## orthorhombic Ti2HfGeO8 in Pmm2, #25, substitutional Sb on the Ge site, 1/4 substitution
MACE-MPA-0 (machine-learned potential) results
substitutional energy: 0.86 eV

## tetragonal ZnRh3La2P4 in P-4m2, #115, substitutional In on the Zn site, 1/4 substitution
vdW-DF-cx results
remark: doubtful: it includes the strain energy of another functional's geometry
substitutional energy: 0.76 eV

## triclinic GaPO2S2 in P1, #1, substitutional As on the P site, 1/6 substitution
BLYP+D3(BJ) results
remark: doubtful: it includes the strain energy of another functional's geometry
substitutional energy: 2.79 eV

## hexagonal Zr3O in P6322, #182, substitutional Br on the O site, 1/6 substitution
AM05 results
remark: doubtful: it includes the strain energy of another functional's geometry
substitutional energy: 5.84 eV

## orthorhombic CuCo3NbTa in Amm2, #38, substitutional Mo on the Ta site, 1/6 substitution
r²SCAN+SOC results
remark: doubtful: it includes the strain energy of another functional's geometry
substitutional energy: 0.53 eV

## monoclinic ZrHf2Sc3N6 in C2/m, #12, substitutional Bi on the Sc site (site 2 of 2), 1/12 substitution
SG4 results
remark: doubtful: it includes the strain energy of another functional's geometry
substitutional energy: 7.61 eV

## monoclinic ordered Ga0.75Al0.25P0.25As0.75 in Pc, #7, substitutional Hg on the Al site, 1/4 substitution
MACE-MPA-0+D3(BJ) (machine-learned potential) results
substitutional energy: 1.07 eV

## L12 Ni3Ge in Pm-3m, #221, substitutional Pd on the Ge site, 1/8 substitution
LDA results
remark: doubtful: it includes the strain energy of another functional's geometry
substitutional energy: 2.27 eV